Computed values

Fe3Co, (010) film, about 8 Å thick ({110} on the underlying cubic axes)
functional: PBE
near-Fermi-level density of states (DOS, window half-width ≈ 0.2 eV): 0.882 states/eV per atom
DOS spin polarization near EF: -49.02 %
largest local spin magnetic moment μ_spin: 2.755 Bohr magnetons

rhombohedral C3Si5(11-20) surface (space group R3m), 6.4 Å film
functional: PBE
near-Fermi-level density of states (DOS, window half-width ≈ 0.2 eV): 0.230 states/eV per atom

tetragonal CeCu2Ge2 (space group I4/mmm)
functional: PBEsol
remark: doubtful
near-Fermi-level density of states (DOS, window half-width ≈ 0.2 eV): 1.204 states/eV per atom
DOS spin polarization near EF: 64.23 %

rhombohedral TaNbMo3(11-20) surface (space group R3m), 9.1 Å film
functional: revPBE
near-Fermi-level density of states (DOS, window half-width ≈ 0.2 eV): 0.751 states/eV per atom

trigonal TiSSe (space group P3m1), two-dimensional structure, 1 layer
functional: r2SCAN
near-Fermi-level density of states (DOS, window half-width ≈ 0.2 eV): 0.202 states/eV per atom

hexagonal NbCo3(10-10) surface (space group P6_3/mmc), 9.0 Å film
functional: PBEsol
near-Fermi-level density of states (DOS, window half-width ≈ 0.2 eV): 1.497 states/eV per atom

TaW (space group Imma), (010) surface, 9.1 Å film
functional: LDA
near-Fermi-level density of states (DOS, window half-width ≈ 0.2 eV): 0.799 states/eV per atom

tetragonal WMoGe2Si2 (space group P4mm)
functional: PBEsol
near-Fermi-level density of states (DOS, window half-width ≈ 0.2 eV): 0.161 states/eV per atom